crystal	space group	functional	E_form [eV atom⁻¹]
Sr2N2S	I41/amd	r2SCAN	-1.36
CuHfSnO5	P21	r2SCAN+rVV10	-2.31